With HISS, we obtain for the (010) surface of Cd5S2Se2Te in Cm, monoclinic (d_slab = 8.6 Å) an ionization potential of 6.59 eV.
Calculations on the point defect Al_Sn (2-fold site) in InSn2SbSe5 in P2_1, monoclinic (substituted fraction x = 1/8) with r²SCAN+rVV10 (remark: doubtful) yield a substitutional energy of 0.12 eV.
With MACE-MPA-0+D3(BJ) (machine-learned potential), we obtain for the (001) surface of TiLu2O5 in Cmcm, orthorhombic (d_slab = 5.1 Å) a surface energy γ of 1.83 J m-2.
Calculations on Ni2Hf3Si2Ge2 in Cm, monoclinic with HSE yield a theoretical band gap E_g of 0.00 eV.
With optB86b-vdW, we obtain for the neutral point defect N_i in Al3PdLa3Si2 in P31m, trigonal (relative to the pure elements, supercell of 27 atoms) (remark: doubtful: it includes the strain energy of another functional's geometry) a formation energy E_f of -1.82 eV.
Calculations on the neutral point defect Va_Pt (next to 6 Se) in a sheet of Pt2VSSe5 (relative to the pure elements, supercell of 27 atoms) with r²SCAN yield a formation energy E_f of 2.45 eV.
Calculations on Y substituting for Ba in Ba2Au3SnSb4 in C222 (1 in 6) with r²SCAN yield a substitutional energy of 0.81 eV.
With r²SCAN, we obtain for the (10-10) surface of Ag3Pd2Mg3 in P-62m, hexagonal (d_slab = 12.6 Å) a theoretical band gap E_g of 0.00 eV.